DFT results

formula, space group, case, theory, remark, result
Y2PdGa7, P4mm, "neutral H interstitial, 30-atom cell", DFT-PBEsol, -, electronic DOS in a window of about ±0.4 eV centered on the Fermi energy 0.299 states/eV per atom
monoclinic SnGeSSe3, #12, "neutral tin antisite on the sulfur site, 24-atom host supercell", r2SCAN+D3(BJ), -, average outward displacement of the defect's nearest neighbors 0.080 Å; largest host-atom relaxation distance 0.430 Å
orthorhombic Mg2PdO4, #65, "platinum at the palladium position, substitution level 1/4", DFT-PBEsol, -, substitution energy E_sub -0.22 eV
tetragonal RbNa2SbO4, #121, "(100) facet, 5.9 Å slab", DFT-PBEsol, -, E_vac − E_CBM 3.25 eV
cubic CuPtSb, #216, -, TM, -, electronic DOS in a window of about ±0.4 eV centered on the Fermi energy 0.485 states/eV per atom
trigonal RbKZn2P2, #164, "(11-20) facet, 6.1 Å slab", HSE12, -, VBM depth below vacuum 4.37 eV
Rh3Sn, Pm-3m, "(111) surface, 6.8 Å film", DFT-PBEsol, -, electronic DOS in a window of about ±0.2 eV centered on the Fermi energy 1.099 states/eV per atom
cubic Co3Ni, #221, "(111) facet, 4.0 Å slab", rev-vdW-DF2, doubtful, magnetization M 1.40 μ_B/atom
monoclinic Au3Sn2Bi, #11, "(010) facet, 8.4 Å slab", r2SCAN+SOC, -, work function φ 4.30 eV
tetragonal PtNi2PdGe2Si2, #107, -, DFT-PBEsol, -, enthalpy of formation -0.44 eV/atom
rhombohedral magnesium orthovanadate, #166, "(0001) facet, 9.1 Å slab", LDA+U, doubtful: it includes the strain energy of another functional's geometry, surface formation energy 1.78 J/m^2
MgLa2SnO6, R-3, "(11-20) surface, 8.5 Å film", DFT-HSE06, -, VBM depth below vacuum 6.86 eV
tetragonal nickel monoboride, #141, -, TM, -, electronic DOS in a window of about ±0.2 eV centered on the Fermi energy 0.575 states/eV per atom
NaLiCuF6, P312, "(11-20) surface, 10.1 Å film", DFT-r2SCAN, -, surface formation energy 0.50 J/m^2
monoclinic In3PSb2, #8, "(010) facet, 20.1 Å slab", MACE-MPA-0 (machine-learned potential), -, surface formation energy 0.41 J/m^2
trigonal PbZnTe2, #156, -, rVV10, without LO-TO splitting, ω_max(Γ) 194 cm^-1
Sc2NbSi2, P4/mbm, "Zr substituting for Sc, 1 in 12", DFT-PBEsol, -, electronic DOS in a window of about ±0.4 eV centered on the Fermi energy 0.766 states/eV per atom
trigonal Ta4W2Mo3, #164, -, DFT-PBEsol, -, volume per atom 16.3 Å3/atom
CaZr5N6, C2/m, "(010) surface, 4.9 Å film", DFT-r2SCAN, -, nearest-neighbor distance averaged over all atoms 2.232 Å; film thickness measured between the outermost atomic centers 3.220 Å; minimum interatomic distance 2.212 Å
monoclinic Si3Ge2Sn, #8, "(010) facet, film thickness: 8.0 Å, termination: H", DFT-r2SCAN, -, surface formation energy with respect to the bulk and H2 molecules 0.217 J/m^2
triclinic AgHgF6, #2, "neutral fluorine-site vacancy (site 3 of 3), 32-atom host supercell", DFT-r2SCAN, -, electronic DOS in a window of about ±0.4 eV centered on the Fermi energy 0.197 states/eV per atom
monoclinic Ag2CdSiS3Se, #8, "(010) facet, 11.7 Å slab", DFT-HSE06, -, E_vac − E_CBM 4.17 eV
Cd4S3Te, Cm, -, Stillinger-Weber (force field), -, Hill-averaged shear modulus GH 33.55 GPa; E_VRH 83.89 GPa; ω_max(Γ) of the simulation cell 367.4 cm^-1; Poisson's ratio νH in the Hill approximation 0.250; polycrystalline longitudinal sound velocity 4.405 km s⁻¹; polycrystalline shear wave velocity 2.542 km s⁻¹
AlSb, F-43m, "Ag substituting for Al, 1 in 27", DFT-PBEsol, "doubtful: the moment doesn't fit the electron count, so bands are partly filled on this k-mesh", total spin magnetic moment of the cell 0.749 μ_B; highest spin moment of any atom 0.062 μ_B
IrCo3Te8, C2/m, "sheet, 2 layers", DFT (LDA), -, electronic DOS in a window of about ±0.2 eV centered on the Fermi energy 0.554 states/eV per atom
TaW4Mo4, -, "(100) thin film, ca. 10 Å thick, in the ordered crystal's own setting, outermost Mo sites occupied by Nb", DFT-HSE06, -, electronic DOS in a window of about ±0.2 eV centered on the Fermi energy 0.488 states/eV per atom
orthorhombic CaSn2Te3, #71, "(001) facet, 13.4 Å slab", DFT-HSE06, -, nearest-neighbor distance averaged over all atoms 3.040 Å; film thickness measured between the outermost atomic centers 11.39 Å; minimum interatomic distance 3.028 Å
monoclinic HfZrVS6, #8, -, r2SCAN+D3(BJ)-ATM, -, magnetization M 0.11 μ_B/atom
orthorhombic strontium zirconium oxide, #62, "bismuth at the zirconium position, substitution level 1/8", DFT-r2SCAN, "doubtful: the moment doesn't fit the electron count, so bands are partly filled on this k-mesh", total spin magnetic moment of the cell 0.778 μ_B; highest spin moment of any atom 0.135 μ_B
RaCuB2O5, C2, -, DFT-PBEsol, -, highest spin moment of any atom 0.595 μ_B
monoclinic Hf4Zr2CN5, #12, -, PET-OMat-S (machine-learned potential), -, minimum optical phonon frequency ω_min at the Γ point (imaginary modes negative) 108.9 cm^-1
orthorhombic Ca2Pd2Cu, #43, "(100) facet, 4.8 Å slab", DFT-PBEsol, -, electronic DOS in a window of about ±0.2 eV centered on the Fermi energy 0.338 states/eV per atom